Simulation summary

1. anatase TiO2: PET-MAD-S 1.6 (machine-learned potential) bulk modulus 182 GPa; vs experimental value: bulk modulus 183 GPa (anatase)
2. orthorhombic NiGe: r²SCAN bulk modulus 149 GPa
3. K2Ag2SeTe (P4mm, #99): GGA-PBEsol bulk modulus 29 GPa
4. MgCdZn2O4 (magnesium cadmium zinc oxide) (I4/mmm, #139): MACE-MPA-0 (machine-learned potential) bulk modulus 147 GPa
5. Sc2BN3 (C2/m, #12): PET-OMAD-S (machine-learned potential) bulk modulus 134 GPa
6. MgTiGeO5 (Amm2, #38): SevenNet-l3i5 (machine-learned potential) bulk modulus 159 GPa
7. Zn2SeTe (Pmn2_1, #31): SevenNet-0 (machine-learned potential) bulk modulus 48 GPa
8. Pt2Sn3 (P63/mmc): GGA-PBEsol bulk modulus 120 GPa